the asymmetric 24.7° tilt grain boundary about [110], (-6 6 5)/(-7 7 1) in CsCl-type RuAl / DFT (PBEsol) (remark: not checked against measurements) / grain boundary energy 1.69 J m-2